Calculated properties

Mode I cleavage on (100) in cubic Co in Fm-3m (interlayer spacing 1.73 Å at the cleavage plane) was studied in DFT (PBEsol), where its rigid separation energy (at a rigid opening of 0.15 Å) equals 0.152 J/m², its rigid separation energy (at a rigid opening of 0.3 Å) equals 0.526 J/m², its rigid separation energy (at a rigid opening of 0.45 Å) equals 1.033 J/m², its rigid separation energy (at a rigid opening of 0.6 Å) equals 1.604 J/m², its rigid separation energy (at a rigid opening of 0.64 Å) equals 1.761 J/m² and its rigid separation energy (at a rigid opening of 0.8 Å) equals 2.380 J/m².

Within DFT (r2SCAN), cleavage fracture along a (111) sheet of H_i defects in cubic Cu in Fm-3m (9.04 H atoms/nm² (1 per 2 primitive surface cells), charge-neutral supercell, cleaved between atomic layers 2.06 Å apart) is found to have a rigid separation energy (rigidly separated, far apart) of 2.282 J/m².

Within DFT (r2SCAN), (111) cleavage through a layer of substitutional Nb on Al sites in cubic Al in Fm-3m (3.63 Nb atoms/nm² (1 per 4 primitive surface cells), charge-neutral supercell, cleaved between atomic layers 2.30 Å apart) is found to have a rigid separation energy (at a rigid opening of 0.25 Å) of 0.160 J/m², a rigid separation energy (at a rigid opening of 0.45 Å) of 0.436 J/m², a rigid separation energy (at a rigid opening of 0.52 Å) of 0.543 J/m², a rigid separation energy (at a rigid opening of 0.65 Å) of 0.741 J/m², a rigid separation energy (at a rigid opening of 0.9 Å) of 1.084 J/m² and a rigid separation energy (at a rigid opening of 1.4 Å) of 1.576 J/m².